Calculated properties

formula; system; method; remark; ΔEr averaged over coverage from 0 to this value [eV]
diamond(100)-(2×1), with one H on each dimer atom, after adsorbing 7.9 O per nm²; reaction O(g) → O(surface), 1.01 nm² cell; RPBE//r2SCAN+rVV10; r2SCAN+rVV10 missed its lab check on metals; -4.31